First-principles data

Calculations on the reaction Ti(N(CH3)2)2Cl2* → Ti(N(CH3)2)Cl2* + N(CH3)2* on Al-terminated Al3Ti(110) precovered with 2.9 CH3CH(CH2)CH3 per nm² (cell cross-section 1.4 nm^2) with r2SCAN+rVV10//rev-vdW-DF2 (remark: the same calculation in rev-vdW-DF2 missed its lab check on clean surfaces' barriers; the layer rearranges into a higher form than its reference, and a lower one may exist; the search may have missed a lower arrangement of the layer) yield an energy barrier for the surface reaction from the adsorbed initial state of 0.77 eV, an apparent activation energy relative to the gas-phase reactant of -0.57 eV and a change in apparent activation energy relative to the clean surface, both measured from the gas phase of 1.03 eV.
Calculations on the reaction SiHI3* → SiHI2* + I* on Mo/Si-terminated tetragonal MoSi2(110) with optB88-vdW//rev-vdW-DF2 (remark: the same calculation in rev-vdW-DF2 missed its lab check; it probably has a faster way to split; further bonds break past the saddle) yield an energy barrier for the surface reaction from the adsorbed initial state of 0.31 eV and an apparent activation energy relative to the gas-phase reactant of -2.76 eV.
With rev-vdW-DF2, we obtain for the reaction CH3NC(CH2)NCH3* → CH3NCNCH3* + CH2* on Si-terminated CoSi2(111) precovered with 5.4 Cl per nm² (1.12 nm² cell) (remark: this method missed its lab check on clean surfaces' barriers; the surface itself rearranges; the layer rearranges into a lower form than its reference; the layer has a lower arrangement that the search missed; counts from the reactant's rearranged layer; the barrier may be too low, as DFT didn't follow the whole path) an energy barrier for the surface reaction from the adsorbed initial state of 1.06 eV and an E$_{a}$,rev (from separately adsorbed products) of 1.17 eV.
Calculations on the elementary step CH$_{3}$CH$_{2}$OH* ⟶ CH$_{3}$CH$_{2}$O* + H* on a Ru(0001) surface precovered with trimethylenemethane, C(CH2)3, at 2.9 nm⁻² (1.02 nm² cell, tmm: trimethylenemethane) with RPBE//rev-vdW-DF2 yield an energy barrier for the surface reaction from the adsorbed initial state of 1.64 eV, an E$_{a}$,rev (from separately adsorbed products) of 0.94 eV and an apparent activation energy relative to the gas-phase reactant of 1.72 eV.
Calculations on the reaction TaHCp2(NH)* → TaCp2(NH)* + H* on N-terminated ε-TaN(10-11) with r2SCAN+rVV10//rev-vdW-DF2 (remark: the same calculation in rev-vdW-DF2 missed its lab check) yield an energy barrier for the surface reaction from the adsorbed initial state of 0.16 eV.
Calculations on the reaction AlH3(N(CH3)3)* → AlH3* + N(CH3)3* on Al/Sc-terminated Al3Sc(111) precovered with 2.5 (MeCp) per nm² (cell cross-section 2.03 nm^2) with rev-vdW-DF2 (remark: this method missed its lab check on clean surfaces' barriers; the surface itself rearranges; the layer rearranges into a higher form than its reference, and a lower one may exist; it may split as it lands; may include a further rebuilding of the surface) yield an energy barrier for the surface reaction from the adsorbed initial state of 0.55 eV.
Calculations on the elementary step CH$_{3}$C(O)$_{2}$CHC(CH$_{3}$)O* + * → CH$_{3}$C(CH)O* + CH$_{3}$C(O)O* on Pt(111) with r2SCAN+rVV10//rev-vdW-DF2 (remark: the same calculation in rev-vdW-DF2 missed its lab check) yield an energy barrier for the surface reaction from the adsorbed initial state of 0.16 eV.
Calculations on the reaction Ir(EtCp)(CO)2* → Ir(EtCp)(CO)* + CO* on Ir(111) precovered with 1.9 (EtCp) per nm² (cell cross-section 1.61 nm^2) with rev-vdW-DF2 (remark: this method missed its lab check on clean surfaces' barriers; an adsorbate's ring lies on the surface, and has nearly left its metal) yield an energy barrier for the surface reaction from the adsorbed initial state of 0.33 eV.
Calculations on the reaction H2* → 2 H* on Ru/Si-terminated CsCl-type RuSi(110) precovered with 8.2 Cl per nm² (0.97 nm² cell) with RPBE//rev-vdW-DF2 (remark: the layer rearranges into a higher form than its reference, and a lower one may exist; the layer has a lower arrangement that the search missed; the surface itself rearranges; the search may have missed a lower arrangement of the layer) yield an energy barrier for the surface reaction from the adsorbed initial state of 0.78 eV.
With RPBE//rev-vdW-DF2, we obtain for SiBrI* dissociation to SiI* + Br* over Si-terminated HfSi(210) (lattice constants b < c < a) an energy barrier for the surface reaction from the adsorbed initial state of 0.12 eV.
With RPBE//rev-vdW-DF2, we obtain for the reaction Rh(MeCp)(chd)* → Rh(cyclo[C(CH2)CHCHCHCH])(chd)* + H* on Rh(111) precovered with 10.2 H per nm² (1.57 nm² cell, chd: 1,3-cyclohexadiene) (remark: the reactant is unbound in this method, so this means little) an energy barrier for the surface reaction from the adsorbed initial state of 0.76 eV.
Calculations on the reaction Al(N(CH3)2)I2* → Al(N(CH3)2)I* + I* on Al/Cu-terminated θ-CuAl2(101) with rev-vdW-DF2 (remark: this method missed its lab check) yield an energy barrier for the surface reaction from the adsorbed initial state of 0.13 eV and an apparent activation energy relative to the gas-phase reactant of -2.17 eV.
With RPBE//rev-vdW-DF2, we obtain for the reaction SiCl$_{3}$OC(CH$_{3}$)(CHC(CH$_{3}$)(O))* → SiCl$_{2}$OC(CH$_{3}$)(CHC(CH$_{3}$)(O))* + Cl* on Ni/Si-terminated NiSi(010) (axes b < a < c) (remark: a lower, chelated state may have been missed; may include a sideways shift of the top layer, which this method favours) an energy barrier for the surface reaction from the adsorbed initial state of 0.65 eV.
With r2SCAN+rVV10//rev-vdW-DF2, we obtain for NiCl$_{2}$* decomposition to NiCl* + Cl* over Al/Ni-terminated NiAl(110) with 22.4 atoms/nm² of predeposited nickel (cell cross-section 0.94 nm^2) (remark: the same calculation in rev-vdW-DF2 missed its lab check on clean surfaces' barriers; the surface itself rearranges; may include the slab's own magnetism; the layer rearranges into a higher form than its reference, and a lower one may exist; an adsorbed state may be short-lived; the saddle has no imaginary mode on a rigid slab; the program warned about an electronic state; the saddle is mainly another motion than the bond's breaking) an energy barrier for the surface reaction from the adsorbed initial state of 0.00 eV.
Calculations on the elementary step CH$_{3}$CHCH$_{2}$* → CH$_{3}$CHCH* + H* on D0₂₃-type ZrAl$_{3}$(110) with Al termination with rev-vdW-DF2 (remark: this method missed its lab check) yield an energy barrier for the surface reaction from the adsorbed initial state of 1.24 eV and an apparent activation energy relative to the gas-phase reactant of 0.30 eV.
Calculations on the reaction Mo(CH2CHCH2)Cp(CO)2* → Mo(CH2CHCH2)Cp(CO)* + CO* on Mo(110) precovered with 11.4 O per nm² (cell cross-section 1.75 nm^2) with r2SCAN+rVV10//rev-vdW-DF2 (remark: the same calculation in rev-vdW-DF2 missed its lab check on clean surfaces' barriers; the layer rearranges into a higher form than its reference, and a lower one may exist; the layer has a lower arrangement that the search missed; only an estimate, as no saddle converged) yield an energy barrier for the surface reaction from the adsorbed initial state of 1.12 eV.
With RPBE//rev-vdW-DF2, we obtain for the reaction TaF* → Ta* + F* on Si-terminated TaSi2(10-12) precovered with 3.9 Cl per nm² (1.53 nm² cell) an energy barrier for the surface reaction from the adsorbed initial state of 1.27 eV and a change in apparent activation energy relative to the clean surface, both measured from the gas phase of 0.22 eV.
Calculations on the reaction AlCpCl* → Al(Cp)* + Cl* on Al/Ru-terminated RuAl(110) with optB88-vdW//rev-vdW-DF2 (remark: the same calculation in rev-vdW-DF2 missed its lab check; an adsorbate's ring lies on the surface, and has nearly left its metal; the top lies below the separated reactants or products) yield an energy barrier for the surface reaction from the adsorbed initial state of 0.43 eV.
Calculations on the elementary step Ti(CH$_{3}$)Cl$_{3}$* → TiCl$_{3}$* + CH$_{3}$* on the Si-terminated C54-TiSi$_{2}$(111) slab bearing 17.6 H per nm² (cell cross-section 1.36 nm^2) with rev-vdW-DF2 (remark: this method missed its lab check on clean surfaces' barriers; the surface itself rearranges; the layer rearranges into a higher form than its reference, and a lower one may exist; it may split as it lands; the layer has a lower arrangement that the search missed; the barrier may be far too high, as the path may not begin at the reactant's lowest pose; the search may have missed a lower arrangement of the layer; may include a further rebuilding of the surface; only an estimate, as no saddle converged) yield an energy barrier for the surface reaction from the adsorbed initial state of 0.76 eV.
Calculations on SiH$_{3}$CH$_{3}$* → CH$_{3}$* + SiH$_{3}$* on Cl-precovered, Si-terminated Mo$_{3}$Si(110) (8.9 Cl/nm²) (cell cross-section 1.35 nm^2) with rev-vdW-DF2 (remark: this method missed its lab check on clean surfaces' barriers; the layer rearranges into a higher form than its reference, and a lower one may exist) yield an energy barrier for the surface reaction from the adsorbed initial state of 2.84 eV, an E$_{a}$,rev (from separately adsorbed products) of 1.25 eV and an apparent activation energy relative to the gas-phase reactant of 2.63 eV.
With RPBE//rev-vdW-DF2, we obtain for the reaction NiCp(NO)* → Ni(Cp)* + NO* on Ni-terminated δ-Ni2Si(100) (axes b < a < c) precovered with 13.4 Si per nm² (1.05 nm² cell) (remark: an adsorbed state may be short-lived) an energy barrier for the surface reaction from the adsorbed initial state of 0.59 eV.
Calculations on the reaction WOCl$_{4}$* → WCl$_{4}$* + O* on Si-terminated tetragonal WSi$_{2}$(112) precovered with 4.8 CH$_{3}$ per nm² (cell cross-section 1.24 nm^2) with r2SCAN+rVV10//rev-vdW-DF2 (remark: the same calculation in rev-vdW-DF2 missed its lab check on clean surfaces' barriers; includes a transfer of charge that depends on the cell, and is probably overstated) yield an energy barrier for the surface reaction from the adsorbed initial state of 1.04 eV.
With r2SCAN+rVV10//rev-vdW-DF2, we obtain for the reaction AlH(Me-amd)* → Al(Me-amd)* + H* on Al/Cu-terminated η2-CuAl(001) (axes b < c < a) (Me-amd: N,N'-dimethylacetamidinate) (remark: the same calculation in rev-vdW-DF2 missed its lab check; the barrier may be too low, as DFT didn't follow the whole path) an energy barrier for the surface reaction from the adsorbed initial state of 1.34 eV.
Calculations on the reaction Zn(iPr-amd)(C2H5)* → Zn(iPr-amd)* + C2H5* on Cu(111) (iPr-amd: N,N'-diisopropylacetamidinate) with r2SCAN+rVV10//rev-vdW-DF2 (remark: the same calculation in rev-vdW-DF2 missed its lab check) yield an energy barrier for the surface reaction from the adsorbed initial state of 0.69 eV and an apparent activation energy relative to the gas-phase reactant of -1.35 eV.